First-principles data

We ran WC on La3Tl3S3TeSe2 in Cm (remark: doubtful: it includes the strain energy of another functional's geometry) and found that its formation energy from the elements is -1.4 eV atom⁻¹.
When Nb2O5 in Ama2 is calculated with HSE06 hybrid DFT, the formation energy from the elements is -2.7 eV atom⁻¹. In experiments on Nb2O5 (phase not stated), the formation enthalpy is -1899.5 kJ/mol (powder, 298.15 K).
When V4Ni in C2/m is calculated with AM05 (remark: doubtful: it includes the strain energy of another functional's geometry), the formation energy from the elements is -0.1 eV atom⁻¹.
When BaAuSn in P-6m2 is calculated with SevenNet-0 (machine-learned potential), the formation energy from the elements is -0.8 eV atom⁻¹.
We ran PET-OMAD-S (machine-learned potential) on InB3N3As in R3m and found that its formation energy from the elements is -0.1 eV atom⁻¹.
We ran HSE06 hybrid DFT on YScGa in P4/nmm and found that its formation energy from the elements is -0.5 eV atom⁻¹.
When InGaAs2 in Cm is calculated with HSE06 hybrid DFT, the formation energy from the elements is -0.4 eV atom⁻¹.
We ran r2SCAN meta-GGA on Zn2ZrTiN4 in P2/m and found that its formation energy from the elements is -1.0 eV atom⁻¹.
When Sc4PN3 in Pm-3m is calculated with RPA@r2SCAN, the formation energy from the elements is -1.6 eV atom⁻¹.
We ran DFT (PBEsol) on Ti5Nb in Cmmm and found that its formation energy from the elements is 0.1 eV atom⁻¹.
When GaTaO4 in C2/m is calculated with r2SCAN+D3(BJ) (remark: doubtful: it includes the strain energy of another functional's geometry), the formation energy from the elements is -2.7 eV atom⁻¹.
When TiZrSe3Te in P3m1 is calculated with vdW-DF3-opt2, the formation energy from the elements is -1.1 eV atom⁻¹.
When Rh5Sn3 in Cmmm is calculated with HSE06 hybrid DFT, the formation energy from the elements is -0.6 eV atom⁻¹.
When Lu3ScC2Cl4 in Pm is calculated with HSE06+D3(BJ), the formation energy from the elements is -1.8 eV atom⁻¹.
We ran MS-PBEl on FrRuCl2F4 in P-1 (remark: not the ground state) and found that its formation energy from the elements is -1.7 eV atom⁻¹.
We ran r2SCAN+rVV10 on Co4RuWSi4 in Cmmm and found that its formation energy from the elements is 0.0 eV atom⁻¹.